At the PBE hop and exchange barriers with kinetic Monte Carlo level, Pd on Pd(100) at −2% strain, at 560 K and 5 ML/s shows an atoms entering the seed layer via the exchange mechanism of 0.0 %.